Computed values

Task: estimate the DFT (LDA) result for a two-dimensional crystal of BiSbTe$_3$ (space group R3m) (1L).
Answer: ionization energy 5.31 eV

Q: What does DFT (LDA) give for a two-dimensional crystal of HgPbSe$_2$ (space group R3m) (1L) (remark: doubtful)?
A: The ionization energy is 5.47 eV.

Q: What does hybrid DFT (HSE06) give for the (11-20) surface of BaCd2CTe (space group P3m1) (8.8 Å film)?
A: The ionization energy is 4.19 eV.

Q: What does vdW-DF2 give for a (11-20)-oriented surface of ZnGeN$_2$ (space group R3m) (slab thickness = 8.1 Å)?
A: The ionization energy is 5.80 eV.

Q: What does DFT (PBEsol) give for a two-dimensional crystal of ordered BiSbSe$_{0.5}$Te$_{2.5}$ (remark: doubtful)?
A: The ionization energy is 5.31 eV.

Task: estimate the hybrid DFT (HSE06) result for a (110)-oriented surface of MgAgAs-type SnAuSc (slab thickness = 4.5 Å) (remark: doubtful: the step to a band edge, which was taken from another method's bands, may not hold here).
Answer: ionization energy 4.18 eV

Q: What does DFT (PBEsol) give for a (100)-oriented surface of AlYO$_3$ (space group Pnma) (slab thickness = 10.7 Å)?
A: The ionization energy is 6.34 eV.

Task: estimate the HSE06@PBE result for a (010)-oriented surface of ordered Ge$_{0.5}$Si$_{0.5}$O$_2$ (space group P2$_1$/c) (slab thickness = 4.4 Å).
Answer: ionization energy 10.04 eV

Task: estimate the HSE06@PBE result for a (010)-oriented surface of ordered GeS$_{0.5}$Te$_{0.5}$ (space group Cm) (slab thickness = 4.0 Å).
Answer: ionization energy 5.16 eV

Task: estimate the DFT (PBE) result for the (11-20) surface of K4ZnP2 (space group R-3m) (8.5 Å film).
Answer: ionization energy 2.78 eV

Q: What does HSE06@PBE give for a two-dimensional crystal of ordered Zn$_{0.25}$Cd$_{0.75}$Se (space group I-42m) (layer count 3)?
A: The ionization energy is 6.32 eV.

Task: estimate the DFT (PBEsol) result for a (110)-oriented surface of KCsSe (space group F-43m) (slab thickness = 8.5 Å).
Answer: ionization energy 3.40 eV

Q: What does DFT (PBE) give for a (11-20)-oriented surface of SnSi$_2$Ge$_3$ (space group P3m1) (6.1 Å slab, dangling bonds saturated with H)?
A: The ionization energy is 4.68 eV.

As measured, Bi2O2Se (I4/mmm) has an ionisation energy of 5.1 eV (n-type, valence band level).
Task: estimate the DFT (PBEsol) result for a (101)-oriented surface of Bi$_2$O$_2$Se (space group I4/mmm) (slab thickness = 11.1 Å).
Answer: ionization energy 4.60 eV

Q: What does DFT (PBEsol) give for the (0001) surface of beta-Si3N4 (space group P63/m) (7.3 Å film)?
A: The ionization energy is 5.62 eV.

When AlN (P63mc) is measured, the ionisation energy is 9.5 eV (air-exposed epitaxial film, unchanged after sputter and anneal, synchrotron ARUPS).
Task: estimate the HSE06@PBE result for the (11-20) surface of wurtzite AlN (space group P63mc) (9.4 Å film).
Answer: ionization energy 6.76 eV

Task: estimate the DFT (PBE) result for a (11-20)-oriented surface of InAlSbBi (space group R3m) (slab thickness = 9.2 Å).
Answer: ionization energy 4.50 eV

In experiments on SiO2 (amorphous), the ionisation energy is 9.4 eV.
Task: estimate the DFT (PBEsol) result for a (100)-oriented surface of rutile-type SiO$_2$ (slab thickness = 10.5 Å).
Answer: ionization energy 8.59 eV

Q: What does DFT (LDA) give for a (11-20)-oriented surface of ordered Cd$_{0.5}$Zn$_{0.5}$O (space group P3m1) (slab thickness = 10.1 Å)?
A: The ionization energy is 6.12 eV.

Q: What does r2SCAN+rVV10 give for a two-dimensional crystal of ScGeBiTe$_4$ (space group R3m) (1L) (remark: doubtful)?
A: The ionization energy is 6.01 eV.

Task: estimate the PBE+D3(BJ) result for a two-dimensional crystal of Pd$_3$P$_2$S$_8$ (space group P-3m1) (layer count 3).
Answer: ionization energy 6.21 eV

In experiments on SnS (Pnma), the ionisation energy is 4.71 eV (single crystal, 300 K, XPS).
Task: estimate the hybrid DFT (HSE06) result for the (010) surface of alpha-SnS (space group Pnma) (6.0 Å film).
Answer: ionization energy 5.49 eV

Q: What does DFT (PBE) give for a (11-20)-oriented surface of BiBe$_2$I (space group P3m1) (slab thickness = 10.3 Å) (remark: doubtful: the cells may differ in a second way, such as a distortion that only some of them made, so their differences needn't come from the stated change)?
A: The ionization energy is 4.61 eV.

Q: What does hybrid DFT (HSE06) give for a (001)-oriented surface of TiGe$_2$O$_6$ (space group C2/c) (slab thickness = 10.5 Å) (remark: doubtful: the result may have an error that comes from the set-up or the analysis)?
A: The ionization energy is 8.52 eV.